Calculated properties

GGA-PBEsol predicts that the (0001) surface of hexagonal diamond Si in P63/mmc (9.5 Å film, hydrogen-capped) has a z_max − z_min of the non-H nuclei in the slab of 7.055 angstrom and a d_min (non-H atoms only) of 2.337 angstrom.
GGA-PBEsol gives a (11-20)-oriented surface of rhombohedral cadmium manganese telluride (Cd2Mn3Te5) in No. 160 (thickness t = 4.5 Å) (remark: not the ground state) an E_vac − E_CBM of 4.24 eV.
GGA-PBEsol gives an Au(Zn) center in orthorhombic aluminum gallium zinc oxide (AlGaZnO4) in No. 74 (sublattice concentration 1/4) a net μ_spin per cell of 0.991 μB and a largest on-site spin moment of 0.378 μB.
GGA-PBEsol predicts that tetragonal TiNbCN in No. 123 has an electronic DOS in a window of about ±0.4 eV centered on the Fermi energy of 0.383 states/eV per atom.